Computed values

amorphous InGaZnO4 (cooled at 270 K/ps), Zn atom (bonded to 4 O; 3.94 Å from the defect) at interstitial H (charge -1; as H on metal; nearest metals Zn at 1.6 Å, In at 1.8 Å, Ga at 2.5 Å, Zn at 3.0 Å and In at 3.2 Å)
functional: HSE06 on r2SCAN geometries
remark: such values missed their lab check; a learned potential made the glass; usually not the lowest form at this charge
⁶⁷Zn NQCC (C_Q): 24.1 MHz